Relaxed structures from a DFT study of Au at the coincidence interface of Ru(0001) with O-terminated α-quartz SiO2(0001)

They can include metastable forms and reference structures, such as a clean host or a free molecule. Learned potentials proposed many of the starting structures, and made any amorphous part.

A periodic cell (AuO48Ru90Si20), relaxed in r2SCAN with the first 25 atoms held:
159
Lattice="9.4652 2.342 0 -6.7608 7.0261 0 0.3336 -0.0335 25.4261" pbc="T T T"
Si 2.09 1.326 21.896
Si 6.592 3.058 21.914
Si 3.557 6.033 21.892
Si -1.089 5.077 21.99
O 6.552 4.449 22.728
O 3.452 4.636 22.679
O 1.813 2.608 22.83
O -4.709 7.048 22.891
O 6.249 1.89 23.028
O -1.665 6.231 23.013
O 3.222 7.204 22.991
O -0.812 3.856 23.058
Ru -3.401 7.061 24.588
Ru -0.599 7.055 24.646
Ru 7.449 2.318 24.739
Ru -0.624 2.4 24.715
Ru 2.076 2.408 24.726
Ru 4.856 2.367 24.683
Ru -1.95 4.682 24.677
Ru 0.694 4.678 24.705
Ru 3.458 4.68 24.659
Ru 6.185 4.686 24.655
Ru 2.101 7.044 24.679
Ru -5.979 7.071 24.673
Ru 4.692 7.06 24.674
Ru 1.761 0.834 1.284
Ru -2.321 3.179 1.301
Ru 0.399 3.177 1.323
Ru 3.114 3.18 1.305
Ru 5.804 3.203 1.317
Ru 8.52 3.177 1.297
Ru -3.663 5.54 1.261
Ru -0.964 5.542 1.286
Ru 1.75 5.52 1.278
Ru 4.459 5.526 1.28
Ru -2.304 7.858 1.273
Ru 0.398 7.864 1.327
Ru 3.085 7.873 1.31
Ru -0.96 2.407 3.444
Ru 1.758 2.405 3.427
Ru 4.448 2.403 3.428
Ru 7.163 2.414 3.443
Ru 3.101 4.747 3.438
Ru -2.321 4.754 3.413
Ru 0.401 4.756 3.427
Ru 5.793 4.758 3.431
Ru -6.362 7.098 3.432
Ru -3.655 7.092 3.438
Ru -0.96 7.094 3.428
Ru 1.747 7.083 3.434
Ru 4.456 7.089 3.421
Ru 1.751 0.847 5.575
Ru -2.314 3.192 5.563
Ru 0.394 3.193 5.568
Ru 3.102 3.191 5.582
Ru 5.8 3.192 5.58
Ru 8.508 3.188 5.565
Ru -3.665 5.532 5.567
Ru -0.962 5.534 5.579
Ru 1.747 5.53 5.573
Ru 4.448 5.533 5.569
Ru -2.31 7.875 5.571
Ru 0.392 7.871 5.567
Ru 3.101 7.873 5.586
Ru 0.398 0.073 7.694
Ru -0.964 2.416 7.701
Ru 1.744 2.411 7.691
Ru 4.458 2.412 7.718
Ru 7.151 2.414 7.707
Ru 5.797 4.745 7.716
Ru -2.307 4.754 7.702
Ru 0.381 4.76 7.707
Ru 3.11 4.75 7.723
Ru -3.659 7.092 7.715
Ru -0.964 7.103 7.712
Ru 1.743 7.103 7.712
Ru 4.45 7.084 7.7
Ru 1.772 0.861 9.81
Ru -2.316 3.184 9.824
Ru 0.377 3.189 9.806
Ru 8.502 3.207 9.808
Ru -3.659 5.524 9.823
Ru 1.767 5.532 9.82
Ru -2.3 7.875 9.839
Ru 0.377 7.867 9.85
Ru 3.12 7.867 9.813
Ru 3.119 3.194 9.862
Ru 5.795 3.172 9.885
Ru 4.443 5.522 9.86
Ru -0.978 5.575 9.869
Ru 0.331 0.053 11.809
Ru 0.425 4.723 11.8
Ru 1.716 7.098 11.834
Ru -0.926 2.43 11.867
Ru 7.274 2.433 11.892
Ru 1.704 2.458 11.854
Ru -2.304 4.647 11.893
Ru 3.046 4.741 11.931
Ru 5.825 4.812 11.903
Ru 4.414 7.116 11.905
Ru 4.476 2.522 11.983
Ru -0.813 7.092 12.043
Au -3.691 7.087 12.093
O -1.927 8.132 13.518
O 8.829 2.204 13.578
O -3.013 3.52 13.587
O 1.512 4.479 13.558
O 0.583 6.908 13.641
O -0.681 2.43 13.827
O 3.924 3.394 13.77
O -4.913 5.277 13.859
Si -0.283 1.08 14.615
Si 1.083 5.676 14.596
Si 4.568 2.238 14.704
Si -3.805 4.439 14.68
O 1.283 1.214 15.033
O 5.966 2.78 15.263
O -2.677 5.332 15.443
O 2.328 6.208 15.456
O -0.057 5.129 15.582
O 4.935 5.877 15.807
O 3.675 1.634 15.902
O 8.435 3.053 16.006
Si 2.15 1.337 16.389
Si -1.422 5.017 16.423
Si 6.962 2.655 16.518
Si 3.499 5.954 16.533
O -1.539 3.539 17.063
O 0.085 8.18 17.086
O 3.279 4.53 17.235
O -4.712 7.006 17.241
O 1.644 2.534 17.363
O -1.395 6.08 17.636
O 3.461 7.112 17.649
O 6.563 3.688 17.686
Si 2.322 3.715 18.235
Si -2.189 2.674 18.264
Si -0.71 7.397 18.257
Si -5.48 6.119 18.353
O 4.868 1.247 18.9
O 1.189 4.663 18.894
O 6.116 5.859 18.99
O 2.668 9.184 18.965
O -1.052 2.234 19.331
O 0.367 7.064 19.411
O 3.216 3.181 19.45
O -4.396 5.829 19.527
Si 1.148 5.809 20.041
Si -0.415 0.942 20.067
Si 4.303 2.186 20.078
Si -3.579 4.589 20.167
O 2.625 6.183 20.564
O 0.976 1.356 20.745
O 5.498 3.038 20.731
O -2.124 4.964 20.767
O 3.561 1.314 21.214
O 8.031 2.754 21.211
O 0.358 5.36 21.371
O 5.054 6.317 21.384

A periodic cell (AuO48Ru90Si20), relaxed in r2SCAN with the first 25 atoms held:
159
Lattice="9.4652 2.342 0 -6.7608 7.0261 0 0.3336 -0.0335 25.4261" pbc="T T T"
Si 2.09 1.326 21.896
Si 6.592 3.058 21.914
Si 3.557 6.033 21.892
Si -1.089 5.077 21.99
O 6.552 4.449 22.728
O 3.452 4.636 22.679
O 1.813 2.608 22.83
O -4.709 7.048 22.891
O 6.249 1.89 23.028
O -1.665 6.231 23.013
O 3.222 7.204 22.991
O -0.812 3.856 23.058
Ru -3.401 7.061 24.588
Ru -0.599 7.055 24.646
Ru 7.449 2.318 24.739
Ru -0.624 2.4 24.715
Ru 2.076 2.408 24.726
Ru 4.856 2.367 24.683
Ru -1.95 4.682 24.677
Ru 0.694 4.678 24.705
Ru 3.458 4.68 24.659
Ru 6.185 4.686 24.655
Ru 2.101 7.044 24.679
Ru -5.979 7.071 24.673
Ru 4.692 7.06 24.674
Ru 1.766 0.829 1.288
Ru -2.318 3.175 1.299
Ru 0.404 3.172 1.324
Ru 3.118 3.176 1.305
Ru 5.809 3.2 1.313
Ru 8.523 3.174 1.298
Ru -3.66 5.534 1.265
Ru -0.959 5.538 1.287
Ru 1.753 5.517 1.28
Ru 4.463 5.522 1.277
Ru -2.299 7.854 1.277
Ru 0.401 7.86 1.329
Ru 3.089 7.869 1.309
Ru -0.95 2.394 3.442
Ru 1.768 2.396 3.433
Ru 4.458 2.397 3.426
Ru 7.171 2.407 3.442
Ru -2.312 4.742 3.414
Ru 0.412 4.745 3.425
Ru 3.112 4.74 3.432
Ru 5.803 4.747 3.446
Ru -6.355 7.089 3.437
Ru -3.646 7.08 3.431
Ru -0.95 7.082 3.433
Ru 1.758 7.075 3.433
Ru 4.466 7.078 3.424
Ru 1.768 0.829 5.575
Ru -2.296 3.177 5.566
Ru 0.415 3.175 5.567
Ru 3.121 3.176 5.583
Ru 5.815 3.174 5.58
Ru 8.524 3.171 5.582
Ru -3.65 5.518 5.582
Ru -0.943 5.517 5.566
Ru 1.763 5.515 5.573
Ru 4.466 5.52 5.573
Ru -2.296 7.856 5.566
Ru 0.408 7.856 5.566
Ru 3.116 7.86 5.581
Ru -0.939 2.392 7.697
Ru 1.766 2.381 7.705
Ru 4.477 2.377 7.712
Ru 7.17 2.389 7.703
Ru -2.286 4.73 7.697
Ru 0.406 4.73 7.708
Ru 3.129 4.734 7.707
Ru 5.822 4.725 7.716
Ru -6.332 7.081 7.713
Ru -3.635 7.071 7.721
Ru -0.946 7.072 7.714
Ru 1.762 7.08 7.709
Ru 4.478 7.063 7.713
Ru 0.412 3.142 9.816
Ru -2.283 3.162 9.802
Ru 3.136 3.174 9.834
Ru 8.525 3.177 9.827
Ru 1.785 5.505 9.815
Ru 4.468 5.489 9.842
Ru 0.395 7.832 9.836
Ru 3.125 7.834 9.805
Ru 1.811 0.806 9.867
Ru 5.821 3.147 9.853
Ru -3.635 5.508 9.874
Ru -0.944 5.527 9.851
Ru -2.289 7.821 9.867
Ru 0.479 4.69 11.804
Ru -6.381 7.017 11.812
Ru 1.728 7.059 11.838
Ru -0.89 2.376 11.889
Ru 1.749 2.402 11.856
Ru 4.409 2.387 11.915
Ru 7.289 2.364 11.89
Ru -2.27 4.663 11.889
Ru 3.038 4.692 11.906
Ru 4.445 7.127 11.887
Ru -0.83 7.014 12.001
Au 5.812 4.684 12.134
Ru -3.684 6.976 12.056
O -2.203 7.827 13.445
O 1.32 4.472 13.644
O 0.511 6.948 13.624
O 2.176 9.127 13.596
O 3.657 3.107 13.719
O -4.556 5.836 13.684
O -0.818 2.31 13.84
O -2.48 4.286 13.79
Si -0.324 0.999 14.635
Si 4.431 2.012 14.62
Si 0.908 5.707 14.626
Si -3.683 4.867 14.685
O 1.199 1.228 15.138
O 5.884 2.537 15.087
O 4.777 6.094 15.319
O 2.153 6.206 15.511
O -0.307 5.3 15.588
O 3.637 1.544 15.929
O -2.934 5.581 15.936
O 8.324 2.938 15.969
Si 3.521 6.101 16.347
Si 2.098 1.499 16.446
Si 6.826 2.562 16.41
Si -1.529 5.089 16.602
O -1.616 3.538 17.056
O -0.012 8.13 17.089
O 1.716 2.891 17.171
O 3.502 4.76 17.239
O 3.63 7.347 17.35
O 6.411 3.689 17.49
O -4.797 7.388 17.551
O -1.325 5.995 17.916
Si -2.245 2.566 18.19
Si 2.445 3.946 18.154
Si -5.435 6.171 18.372
Si -0.729 7.421 18.352
O 1.29 4.88 18.801
O 4.827 1.3 18.891
O 6.123 5.712 19.046
O 2.668 8.976 19.112
O -1.071 2.024 19.166
O 3.234 3.279 19.384
O -4.317 5.741 19.457
O 0.357 7.206 19.528
Si 1.152 5.905 20.049
Si -0.413 0.852 20.07
Si 4.278 2.26 20.055
Si -3.554 4.508 20.16
O 2.631 6.236 20.58
O 0.961 1.348 20.741
O 5.502 3.06 20.724
O -2.115 4.907 20.773
O 3.538 1.376 21.183
O 8.036 2.755 21.247
O 0.353 5.343 21.333
O 5.055 6.308 21.392

A periodic cell (AuO48Ru90Si20), relaxed in r2SCAN with the first 25 atoms held:
159
Lattice="9.4652 2.342 0 -6.7608 7.0261 0 0.3336 -0.0335 25.4261" pbc="T T T"
Si 2.09 1.326 21.896
Si 6.592 3.058 21.914
Si 3.557 6.033 21.892
Si -1.089 5.077 21.99
O 6.552 4.449 22.728
O 3.452 4.636 22.679
O 1.813 2.608 22.83
O -4.709 7.048 22.891
O 6.249 1.89 23.028
O -1.665 6.231 23.013
O 3.222 7.204 22.991
O -0.812 3.856 23.058
Ru -3.401 7.061 24.588
Ru -0.599 7.055 24.646
Ru 7.449 2.318 24.739
Ru -0.624 2.4 24.715
Ru 2.076 2.408 24.726
Ru 4.856 2.367 24.683
Ru -1.95 4.682 24.677
Ru 0.694 4.678 24.705
Ru 3.458 4.68 24.659
Ru 6.185 4.686 24.655
Ru 2.101 7.044 24.679
Ru -5.979 7.071 24.673
Ru 4.692 7.06 24.674
Ru 1.772 0.832 1.288
Ru -2.31 3.179 1.301
Ru 0.411 3.177 1.324
Ru 3.123 3.181 1.302
Ru 5.814 3.202 1.317
Ru 8.53 3.176 1.296
Ru -3.653 5.539 1.264
Ru -0.953 5.541 1.287
Ru 1.76 5.519 1.276
Ru 4.469 5.524 1.278
Ru -2.292 7.859 1.279
Ru 0.408 7.864 1.327
Ru 3.095 7.871 1.311
Ru -0.934 2.403 3.446
Ru 1.781 2.405 3.429
Ru 4.471 2.405 3.426
Ru 7.186 2.414 3.446
Ru -2.296 4.75 3.419
Ru 0.427 4.751 3.422
Ru 5.816 4.755 3.431
Ru -6.34 7.095 3.437
Ru -3.633 7.089 3.428
Ru -0.935 7.092 3.434
Ru 1.771 7.08 3.43
Ru 4.478 7.086 3.423
Ru 3.127 4.749 3.453
Ru 1.789 0.841 5.569
Ru -2.272 3.19 5.564
Ru 0.438 3.19 5.584
Ru 3.142 3.188 5.571
Ru 5.837 3.187 5.596
Ru 8.55 3.185 5.568
Ru -3.625 5.534 5.569
Ru -0.919 5.531 5.567
Ru 1.785 5.528 5.574
Ru 4.489 5.533 5.577
Ru -2.27 7.87 5.564
Ru 0.432 7.87 5.566
Ru 3.137 7.869 5.595
Ru -0.9 2.411 7.707
Ru 1.8 2.399 7.696
Ru 4.51 2.403 7.705
Ru 7.201 2.409 7.711
Ru -2.243 4.749 7.704
Ru 0.438 4.747 7.703
Ru 3.152 4.749 7.727
Ru 5.858 4.744 7.7
Ru -6.298 7.096 7.716
Ru -3.603 7.092 7.715
Ru -0.915 7.095 7.72
Ru 1.791 7.092 7.704
Ru 4.512 7.089 7.707
Ru -2.237 3.174 9.814
Ru 0.472 3.165 9.837
Ru 3.175 3.186 9.823
Ru 8.572 3.193 9.813
Ru -3.573 5.545 9.834
Ru 1.804 5.522 9.814
Ru 4.511 5.505 9.823
Ru 0.434 7.866 9.842
Ru 3.154 7.853 9.811
Ru 1.853 0.831 9.867
Ru 5.856 3.172 9.878
Ru -0.893 5.559 9.86
Ru -2.25 7.865 9.883
Ru -6.329 7.071 11.81
Ru 4.532 7.165 11.825
Ru -0.879 2.398 11.867
Ru 1.843 2.393 11.904
Ru 4.535 2.42 11.925
Ru 7.31 2.417 11.879
Ru -2.229 4.651 11.863
Ru 0.47 4.681 11.853
Ru 5.936 4.793 11.909
Ru 1.752 7.132 11.871
Ru -3.65 6.96 12.044
Ru -0.795 7.065 12.022
Au 3.221 4.852 12.138
O -2.213 7.775 13.435
O 2.102 9.152 13.542
O -3.001 3.697 13.571
O 3.335 2.875 13.67
O 1.098 4.478 13.72
O -4.568 5.761 13.696
O 0.433 7.002 13.687
O -0.879 2.34 13.817
Si -0.454 1.012 14.613
Si 4.242 1.914 14.614
Si -3.792 4.655 14.624
Si 0.871 5.769 14.668
O 5.608 2.617 15.12
O 1.041 1.239 15.17
O 2.175 6.321 15.437
O 4.729 6.067 15.547
O -2.74 5.39 15.599
O -0.155 5.283 15.798
O 3.5 1.353 15.917
O 8.117 2.92 15.881
Si 6.636 2.562 16.381
Si 3.384 5.959 16.429
Si 1.98 1.24 16.47
Si -1.517 4.998 16.578
O 3.191 4.464 17.009
O -0.186 8.102 17.008
O -1.624 3.46 17.058
O -4.927 6.881 17.248
O 1.643 2.451 17.489
O 6.325 3.661 17.528
O 3.421 6.938 17.709
O -1.53 5.964 17.87
Si 2.345 3.733 18.181
Si 7.177 4.866 18.205
Si -0.816 7.347 18.295
Si 3.922 8.299 18.408
O 1.231 4.703 18.848
O 4.798 1.238 18.929
O 6.103 5.722 19.038
O 2.637 8.976 19.104
O -1.124 1.993 19.193
O 3.312 3.315 19.392
O 0.36 7.087 19.373
O -4.364 5.73 19.492
Si 1.15 5.833 20.014
Si -0.42 0.841 20.083
Si 4.297 2.247 20.068
Si -3.56 4.505 20.169
O 2.617 6.203 20.571
O 0.969 1.341 20.728
O 5.538 3.044 20.702
O -2.118 4.906 20.771
O 3.546 1.39 21.205
O 8.052 2.741 21.279
O 0.343 5.368 21.332
O 5.058 6.294 21.402

A periodic cell (AuO48Ru90Si20), relaxed in r2SCAN with the first 25 atoms held:
159
Lattice="9.4652 2.342 0 -6.7608 7.0261 0 0.3336 -0.0335 25.4261" pbc="T T T"
Si 2.09 1.326 21.896
Si 6.592 3.058 21.914
Si 3.557 6.033 21.892
Si -1.089 5.077 21.99
O 6.552 4.449 22.728
O 3.452 4.636 22.679
O 1.813 2.608 22.83
O -4.709 7.048 22.891
O 6.249 1.89 23.028
O -1.665 6.231 23.013
O 3.222 7.204 22.991
O -0.812 3.856 23.058
Ru -3.401 7.061 24.588
Ru -0.599 7.055 24.646
Ru 7.449 2.318 24.739
Ru -0.624 2.4 24.715
Ru 2.076 2.408 24.726
Ru 4.856 2.367 24.683
Ru -1.95 4.682 24.677
Ru 0.694 4.678 24.705
Ru 3.458 4.68 24.659
Ru 6.185 4.686 24.655
Ru 2.101 7.044 24.679
Ru -5.979 7.071 24.673
Ru 4.692 7.06 24.674
Ru 1.76 0.836 1.289
Ru -2.32 3.181 1.298
Ru 0.399 3.178 1.321
Ru 3.114 3.182 1.305
Ru 5.805 3.205 1.317
Ru 8.52 3.18 1.294
Ru -3.664 5.543 1.264
Ru -0.963 5.543 1.287
Ru 1.751 5.522 1.28
Ru 4.459 5.528 1.281
Ru -2.303 7.861 1.278
Ru 0.397 7.865 1.328
Ru 3.085 7.874 1.31
Ru 1.756 2.407 3.429
Ru 4.449 2.41 3.433
Ru 7.163 2.422 3.442
Ru -2.318 4.756 3.416
Ru 0.401 4.757 3.423
Ru 3.102 4.753 3.437
Ru 5.796 4.761 3.43
Ru -6.363 7.105 3.432
Ru -3.656 7.097 3.431
Ru -0.96 7.095 3.435
Ru 1.746 7.088 3.433
Ru 4.457 7.094 3.425
Ru -0.96 2.41 3.461
Ru 1.752 0.853 5.59
Ru -2.312 3.198 5.57
Ru 0.396 3.198 5.577
Ru 3.105 3.197 5.569
Ru 5.8 3.197 5.596
Ru 8.511 3.195 5.572
Ru -3.665 5.544 5.567
Ru -0.958 5.539 5.583
Ru 1.749 5.538 5.571
Ru 4.45 5.543 5.571
Ru -2.31 7.881 5.568
Ru 0.39 7.878 5.566
Ru 3.101 7.88 5.579
Ru 0.406 0.085 7.698
Ru -0.96 2.421 7.717
Ru 1.751 2.415 7.698
Ru 4.459 2.413 7.735
Ru 7.15 2.419 7.699
Ru -2.308 4.765 7.694
Ru 0.388 4.765 7.694
Ru 3.11 4.762 7.717
Ru 5.794 4.755 7.699
Ru -3.656 7.113 7.727
Ru -0.972 7.108 7.72
Ru 1.739 7.11 7.707
Ru 4.453 7.101 7.714
Ru -2.325 3.194 9.812
Ru 0.392 3.19 9.81
Ru 3.123 3.213 9.849
Ru 8.507 3.198 9.809
Ru 1.767 5.542 9.812
Ru -3.663 5.572 9.843
Ru 0.364 7.877 9.84
Ru 3.095 7.881 9.807
Ru 1.778 0.859 9.877
Ru 5.809 3.187 9.889
Ru 4.442 5.536 9.852
Ru -0.971 5.565 9.856
Ru -2.318 7.879 9.901
Ru 0.455 4.767 11.803
Ru -6.394 7.052 11.838
Ru 1.688 7.096 11.834
Ru 4.43 7.175 11.849
Ru 7.236 2.396 11.903
Ru 1.775 2.455 11.868
Ru 4.436 2.547 11.949
Ru -2.359 4.718 11.855
Ru 3.041 4.753 11.928
Ru 5.753 4.826 11.911
Ru -3.729 6.998 12.04
Ru -0.852 7.067 11.996
Au -0.936 2.444 12.083
O -2.224 7.973 13.379
O -3.093 3.665 13.529
O 8.863 2.23 13.595
O 1.553 4.538 13.572
O 0.487 6.92 13.642
O -4.565 5.775 13.714
O 3.924 3.313 13.801
O -0.872 2.459 14.168
Si -3.733 4.692 14.619
Si 1.068 5.726 14.6
Si -0.326 1.063 14.713
Si 4.518 2.08 14.65
O 1.252 1.224 15.081
O 5.998 2.474 15.143
O -2.546 5.407 15.445
O 2.293 6.375 15.413
O 0.032 5.115 15.664
O 4.857 6.171 15.658
O 3.675 1.531 15.903
O 8.438 2.859 16.073
Si 2.144 1.319 16.416
Si 6.919 2.528 16.477
Si -1.356 4.978 16.462
Si 3.469 6.056 16.463
O -1.554 3.483 17.033
O 3.281 4.576 17.072
O 0.046 8.1 17.143
O -4.747 6.99 17.266
O 1.707 2.545 17.381
O 6.462 3.671 17.53
O -1.379 5.98 17.728
O 3.442 7.087 17.692
Si -2.238 2.595 18.198
Si 2.393 3.781 18.166
Si -0.748 7.339 18.317
Si -5.48 6.089 18.387
O 1.257 4.718 18.844
O 4.815 1.206 18.902
O 6.109 5.799 18.974
O 2.674 9.114 19.036
O -1.112 2.119 19.259
O 3.325 3.284 19.373
O -4.36 5.795 19.521
O 0.322 7.062 19.49
Si 4.308 2.214 20.05
Si 1.155 5.805 20.047
Si -0.419 0.912 20.081
Si -3.565 4.538 20.153
O 2.62 6.202 20.577
O 0.968 1.379 20.741
O 5.538 3.019 20.7
O -2.118 4.925 20.766
O 3.543 1.371 21.19
O 8.05 2.756 21.256
O 0.367 5.298 21.358
O 5.055 6.288 21.371

A slab (AuO48Ru90Si20), relaxed in r2SCAN with the first 25 atoms held:
159
Lattice="9.4652 2.342 0 -6.7608 7.0261 0 0 0 37.14" pbc="T T F"
Si 2.09 1.326 15.209
Si 6.592 3.058 15.228
Si 3.557 6.033 15.206
Si -1.089 5.077 15.303
O 6.552 4.449 16.041
O 3.452 4.636 15.992
O 1.813 2.608 16.143
O -4.709 7.048 16.205
O 6.249 1.89 16.342
O -1.665 6.231 16.326
O 3.222 7.204 16.305
O -0.812 3.856 16.372
Ru -3.401 7.061 17.901
Ru -0.624 2.4 18.028
Ru 2.076 2.408 18.04
Ru 4.856 2.367 17.996
Ru -1.95 4.682 17.99
Ru 0.694 4.678 18.018
Ru 3.458 4.68 17.973
Ru 6.185 4.686 17.969
Ru 2.101 7.044 17.993
Ru -5.979 7.071 17.987
Ru -0.599 7.055 17.959
Ru 4.692 7.06 17.988
Ru 7.449 2.318 18.052
O -1.024 1.633 6.495
O 3.567 2.666 6.601
O -4.175 4.883 6.572
O 0.578 6.058 6.561
O 0.003 7.236 7.499
O -1.491 2.721 7.591
O 3.1 3.8 7.646
O -4.779 6.006 7.561
Si -0.611 1.429 8.045
Si 4.045 2.573 8.145
Si 0.904 6.048 8.145
Si -3.84 4.817 8.152
O 0.887 1.58 8.56
O 5.556 2.833 8.575
O -2.412 5.202 8.745
O 2.351 6.384 8.727
O 8.149 2.678 8.992
O 4.939 6.067 9.128
O 3.421 1.501 9.176
O 0.191 5.018 9.163
Si 6.695 2.539 9.673
Si 1.922 1.337 9.767
Si -1.273 4.873 9.832
Si 3.472 5.97 9.806
O -0.182 8.072 10.276
O -1.434 3.371 10.402
O 3.214 4.478 10.377
O -4.976 6.906 10.442
O 1.654 2.444 10.919
O 6.559 3.593 10.896
O -1.42 5.911 11.07
O 3.395 6.966 11.074
Si 2.362 3.745 11.55
Si -2.199 2.539 11.562
Si -0.812 7.322 11.565
Si -5.545 6.021 11.676
O 4.777 1.185 12.211
O 1.245 4.713 12.202
O 6.136 5.782 12.271
O 2.641 9.064 12.37
O -1.115 2.093 12.667
O 3.356 3.327 12.738
O -4.345 5.785 12.749
O 0.348 7.098 12.673
Si 1.143 5.862 13.34
Si -0.417 0.86 13.433
Si 4.315 2.208 13.369
Si -3.562 4.539 13.434
O 2.599 6.242 13.906
O 0.983 1.335 14.05
O 5.572 2.993 13.991
O -2.129 4.923 14.083
O 3.551 1.376 14.517
O 8.068 2.717 14.624
O 5.04 6.296 14.646
O 0.337 5.39 14.655
Ru -0.609 0.801 20.036
Ru 2.095 0.802 20.025
Ru -1.985 3.145 20.042
Ru 3.448 3.147 20.043
Ru -3.328 5.505 20.005
Ru -0.628 5.507 20.026
Ru 2.084 5.485 20.019
Ru 4.795 5.492 20.02
Ru -1.967 7.826 20.02
Ru 3.418 7.838 20.049
Ru 0.734 3.143 20.059
Ru 6.141 3.169 20.056
Ru 0.733 7.831 20.07
Ru -0.622 2.37 22.181
Ru 2.092 2.371 22.183
Ru 4.783 2.37 22.167
Ru 7.5 2.381 22.188
Ru -1.984 4.719 22.158
Ru 0.74 4.717 22.165
Ru 3.438 4.715 22.171
Ru 6.13 4.723 22.174
Ru 2.084 7.046 22.175
Ru -6.028 7.065 22.175
Ru -3.32 7.058 22.161
Ru -0.624 7.057 22.172
Ru 4.789 7.054 22.165
Ru -0.617 0.813 24.33
Ru 2.088 0.811 24.321
Ru -1.971 3.155 24.317
Ru 0.733 3.153 24.321
Ru 3.436 3.155 24.317
Ru 6.141 3.152 24.321
Ru -3.326 5.498 24.313
Ru -0.622 5.496 24.311
Ru 2.085 5.493 24.331
Ru 4.788 5.499 24.316
Ru -1.974 7.836 24.331
Ru 0.731 7.838 24.318
Ru 3.436 7.835 24.32
Ru -1.973 4.72 26.448
Ru 0.73 4.714 26.45
Ru 6.145 4.717 26.448
Ru -0.619 2.376 26.454
Ru 2.085 2.374 26.46
Ru 4.789 2.376 26.451
Ru 7.495 2.376 26.459
Ru 3.439 4.714 26.455
Ru -6.025 7.057 26.452
Ru -3.325 7.057 26.451
Ru -0.623 7.057 26.453
Ru 2.088 7.055 26.454
Ru 4.787 7.055 26.45
Ru -0.615 0.81 28.593
Ru 2.087 0.825 28.558
Ru 0.743 3.147 28.558
Ru 3.426 3.15 28.557
Ru -1.97 3.164 28.585
Ru 6.145 3.156 28.588
Ru -3.333 5.493 28.587
Ru -0.623 5.499 28.587
Ru 2.081 5.495 28.594
Ru 4.797 5.49 28.584
Ru -1.971 7.843 28.596
Ru 0.733 7.838 28.577
Ru 3.436 7.835 28.589
Ru -0.659 2.367 30.64
Ru 4.83 2.384 30.643
Ru 7.465 2.364 30.635
Ru 0.705 4.744 30.642
Ru 6.185 4.729 30.63
Ru -2.005 4.75 30.63
Ru 3.451 4.754 30.641
Ru -6.044 7.021 30.643
Ru -3.296 7.031 30.64
Ru -0.597 7.038 30.634
Ru 4.777 7.013 30.631
Ru 2.093 7.09 30.634
Au 2.085 2.374 30.995
